Calculated properties

HSE06 predicts that the (001) surface of BaCu2Se2 (Pnma) (10.6 Å film) has an ionization energy of 3.4 eV.
PBEsol gives a tantalum-for-cadmium substitution in cubic CdTe (1 out of 16) (remark: doubtful: the moment doesn't fit the electron count, so bands are partly filled on this k-mesh) a net spin magnetic moment per cell of 2.75 μ_B and a largest atomic spin magnetic moment of 1.348 μ_B.
vdW-DF-C09 predicts that a (101) slab of nickel germanide (NiGe₄) (P4/nbm, #125) (7.6 Å slab) has a work function φ of 4.4 eV.
r²SCAN+D4+SOC gives a neutral vacancy on the silver sublattice (4-fold site) in La-Ag-Zn-In compound La₂Ag₃Zn₄In (P4̄m2, #115) (30-atom supercell, elemental reference states) (remark: doubtful: it includes the strain energy of another functional's geometry) a formation enthalpy of 1.1 eV.
PBEsol predicts that B₄PAsBi₂ (R3m, #160) has a cell volume per atom of 16 Å3/atom.
vdW-DF-cx gives the Li-Mo-Os-Al compound LiMoOsAl (F4̄3m, #216) (remark: doubtful: it includes the strain energy of another functional's geometry) a formation energy of -0.2 eV atom⁻¹.
HSE06 gives the (010) surface of CaYCuTe3 (P21/m) (6.3 Å film) an ionization energy of 4.6 eV.
MS-B86bl gives the (10-11) surface of Ir4Ni (R-3m) (9.3 Å film) an average DOS within approximately ±0.2 eV of the Fermi level of 1.356 states/eV per atom.
HSE06 gives a bismuth-for-tin substitution in SnSb₄Se₇ (P3̄m1, #164) (1 out of 4) a computed energy gap between occupied and unoccupied states of 0.000 eV.
vdW-DF3-opt1 predicts that a (100) slab of cesium platinum hydride (Cs₂PtH₄) (P4₂/mnm, #136) (12.2 Å slab) has an EA of 1.5 eV.
PBEsol gives a thin (111)-oriented layer of molybdenum oxide (MoO₂) (~8 Å thick, outermost O replaced by Se) a net magnetization of 0.2 μ_B/atom.
r2SCAN predicts that the (10-10) surface of PdNiIn3 (P-3m1) (7.7 Å film) has a work function φ of 4.4 eV.
PBEsol+DMFT predicts that Y₂MnSeS₃ (R3̄m, #166) has a maximum PM-phase persistent d-shell moment of 4.751 μ_B and a maximum equal-time d-shell moment of 4.778 μ_B.
PBEsol gives a (101̄0) slab of strontium nickel oxide (SrNiO₃) (P6₃mc, #186) (9.3 Å slab) a γ_surf of 0.6 J m⁻².
PBEsol gives a ZrTiAs₂Te₂(100) slab (Imm2, #44) (3.6 Å slab) a γ_surf of 0.9 J m⁻².
MGGAC gives rubidium oxide (Rb₂O) (R3̄m, #166) a computed band gap of 0.7 eV.
mBEEF predicts that a neutral oxygen interstitial defect in lanthanum hydride (La₂H₅) (I4₁/amd, #141) (calculated in a cell of 28 atoms) (remark: doubtful: the average over energy may be far from the value at the Fermi level itself, and can even change the other way) has an average DOS within approximately ±0.4 eV of the Fermi level of 0.136 states/eV per atom.
HSE06 gives the (010) surface of AuBiO2 (P21/m) (10.9 Å film) an ionization energy of 5.7 eV.
r²SCAN+D3(BJ) predicts that a (110) slab of Sc-Pd-In compound ScPdIn₂ (C2/m, #12) (4.5 Å slab) has a work function φ of 4.0 eV.
MGGAC gives a neutral Bi vacancy in Y4BiAsTe2 (P2/m) (32-atom cell) an average DOS within approximately ±0.4 eV of the Fermi level of 0.436 states/eV per atom.
LDA gives a cadmium-for-thallium substitution in barium thallium sulfide (BaTl₂S₂) (R3̄m, #166) (1 out of 14) (remark: doubtful: it includes the strain energy of another functional's geometry) an energy of substitution of 0.8 eV.
HSE06 predicts that a neutral vacancy on the iron sublattice (next to 6 Fe and 8 Ti) in Ti-Fe-Al compound Ti₄Fe₅Al (P4/mmm, #123) (40-atom supercell, elemental reference states) (remark: doubtful: it includes the strain energy of another functional's geometry) has a formation enthalpy of 2.1 eV.
SevenNet-l3i5 (machine-learned potential) gives a lead-for-indium substitution (site 4 of 4) in In₄AlAsSb₄ (P1, #1) (1 out of 12) an energy of substitution of 0.4 eV.
HSE06 predicts that a (010) slab of Zr-Co-Bi compound Zr₃CoBi (P2₁/m, #11) (7.9 Å slab) has a computed band gap of 0.0 eV.
EAM (force field) predicts that the (10-10) surface of WCo5 (P-62m) (11.3 Å film) has a γ_surf of 2.1 J m⁻².
r2SCAN gives the W-Ru-Cu-Ni compound W₂Ru₂Cu₃Ni (Fmmm, #69) an incompressibility of 252 GPa.
r²SCAN-L gives La₃GeN (P4/mbm, #127) an average DOS within approximately ±0.2 eV of the Fermi level of 0.851 states/eV per atom.
HSE06 gives the (11-20) surface of In4P3Sb (R3m) (4.3 Å film) an EA of 3.3 eV.
r²SCAN+rVV10 predicts that a nickel-for-cobalt substitution in Ca-Co-Ga compound CaCoGa₄ (P2₁/m, #11) (1 out of 4) has an average DOS within approximately ±0.4 eV of the Fermi level of 0.422 states/eV per atom.
PBEsol predicts that a (101̄0) slab of La-Sc-Ni-Sn compound LaScNi₂Sn₂ (P3̄m1, #164) (11.5 Å slab) has a work function φ of 4.6 eV.
PET-OMAD-S (machine-learned potential) gives Au substituting for Ta (site 1 of 2) in 6R-TaS2 (R3m) (1 in 8) (remark: doubtful: it includes the strain energy of another functional's geometry) an energy of substitution of 4.6 eV.
r2SCAN predicts that Ba2LaRuS2O4 (I4/mmm) (remark: not the ground state) has a net magnetization of 0.3 μ_B/atom.